Within DFT-PBEsol, hexagonal Ca3ZnAl3Sn2 (space group P-62m) (remark: without LO-TO splitting) is found to have an ω_max(Γ) of 271 cm-1.
The Ti_Ac defect in rhombohedral RbNa2AcI6 (space group R3) (1 out of 4) was studied in DFT-HSE06, where its theoretical gap between the highest occupied and lowest unoccupied levels equals 2.592 eV, its net magnetic moment of the simulation cell (spin only) equals 1 μ_B and its largest atomic spin magnetic moment equals 0.930 μ_B.
MgLi2SiS4 (space group I-42m) was studied in DFT-PBEsol (remark: doubtful), where its c equals 10.92 Å.
Within DFT-PBEsol, the (101) surface of La2Pd2Ge (space group P4/mbm) (10.6 Å film) is found to have a WF of 2.94 eV.
A slab cut parallel to the (100) plane of Fe4Pd4Ni5 (approximately 9 Å thick, indexed in the unit cell of the ordered structure) was studied in DFT-PBEsol, where its net magnetic moment μ equals 1.30 Bohr magnetons per atom.
Within DFT-HSE06, the M'-ytterbium tantalate(010) surface (t_film = 5.3 Å) (remark: 4f levels left out) is found to have a theoretical minimum direct energy gap of 6.361 eV.
Within DFT-r2SCAN, the Fe_Co defect in rhombohedral Nb2Cr3Co (space group R-3m) (1 out of 4) (remark: doubtful: the cells may be in different spin or electronic states, so their differences needn't come from the stated change) is found to have a unit-cell edge length a of 4.811 Å, a c of 12.24 Å, an avg. dopant–NN distance (6 neighbors) of 2.476 Å and a change in cell volume per atom of 1.854 %.
the orthorhombic CaAg2GeS4(100) surface (space group I222) (t_film = 16.9 Å) was studied in MACE-MPA-0+D3(BJ) (machine-learned potential), where its specific surface energy equals 0.44 J m-2.
Within SevenNet-0 (machine-learned potential), the rhombohedral magnesium orthovanadate(0001) surface (space group R-3m) (t_film = 9.1 Å) is found to have a specific surface energy of 1.45 J m-2.
Within DFT-HSE06, a 2D form of trigonal chromium selenide bromide (space group P3m1) (1L nanosheet) is found to have a theoretical band-gap energy of 2.53 eV.
the monoclinic CoPdAu2Sn4(010) surface (space group C2/m) (t_film = 4.1 Å) was studied in DFT-HSE06 (remark: doubtful: it includes the strain energy of another functional's geometry), where its specific surface energy equals 0.89 J m-2.
The (010) surface of Pt3S2Se2Te2 (space group Cm) (5.8 Å film) was studied in DFT-HSE06 (remark: doubtful), where its WF equals 5.13 eV.
Within HSE06+D3(BJ), Sn substituting for S in 1T-VS2 (space group P-3m1) (1 in 18) is found to have a DOS near EF (about ±0.4 eV) of 0.094 states/eV per atom, a spin polarization near the Fermi level of 94.94 %, a net magnetic moment of the simulation cell (spin only) of 13 μ_B and a largest atomic spin magnetic moment of 1.583 μ_B.
monoclinic Sr8Te3SeH8 (space group C2/m) was studied in PET-OMat-S (machine-learned potential), where its Voigt–Reuss–Hill shear modulus equals 18.29 GPa, its aggregate Young's modulus Y (VRH) equals 46.81 GPa, its highest Gamma-point phonon wavenumber of the calculated cell equals 948.9 cm-1, its formation energy referenced to the I4/mmm phases of Sr2TeH2 and Sr2SeH2 equals 5.710 meV per atom, its polycrystalline Poisson's ratio ν (Hill average) equals 0.279 and its aggregate compressional wave velocity VP equals 3.699 km/s.
Within r2SCAN+rVV10, the Co_Li defect (site 2 of 5) in triclinic Li4WO5 (space group P-1) (1 out of 16) is found to have a net magnetic moment of the simulation cell (spin only) of 2 μ_B and a largest atomic spin magnetic moment of 2.101 μ_B.
the hexagonal WMo2CrN4(11-20) surface (space group P-6m2) (t_film = 5.6 Å) was studied in DFT-PBEsol, where its specific surface energy equals 2.62 J m-2.
Within DFT-HSE06, the Sn_Si defect in tetragonal CaCo2SiGe (space group I4mm) (1 out of 5) is found to have a DOS near EF (about ±0.4 eV) of 0.250 states/eV per atom.
The C_O defect in cubic niobium monoxide (space group Pm-3m) (1 out of 12) was studied in DFT-HSE06, where its substitution energy E_sub equals 4.02 eV.
orthorhombic LaCo2Ga5 (space group Immm) was studied in DFT-r2SCAN, where its unit-cell edge length a equals 4.009 Å, its unit cell dimension b equals 6.832 Å, its c equals 9.818 Å, its crystallographic density Dx equals 7.477 g/cm³, its mean nearest-neighbor separation equals 2.436 Å and its separation of the closest pair of atoms equals 2.254 Å.
the tetragonal dimanganese boride(101) surface (space group I4/mcm) (t_film = 6.3 Å) was studied in MACE-MPA-0 (machine-learned potential), where its specific surface energy equals 2.87 J m-2.
Within PET-OMAD-S (machine-learned potential), PdPt5B4 (space group C2) is found to have an average volume per atom of 12.0 Å³/atom.
Within vdW-DF2, BaLaAgS3 (space group P21/m) (remark: doubtful: it includes the strain energy of another functional's geometry) is found to have a ΔEf of -1.84 eV per atom.
D019 Fe3Ga (space group P63/mmc) was studied in PBEsol+DMFT, where its largest persistent d-electron local moment in the paramagnet equals 1.461 μ_B and its instantaneous d-shell moment (maximum over sites) equals 2.183 μ_B.
Within DFT-PBEsol, V substituting for Ge in Ge (space group P-3m1) (1 in 36) (remark: doubtful: the moment doesn't fit the electron count, so bands are partly filled on this k-mesh) is found to have a net magnetic moment of the simulation cell (spin only) of 1.5 μ_B and a largest atomic spin magnetic moment of 1.477 μ_B.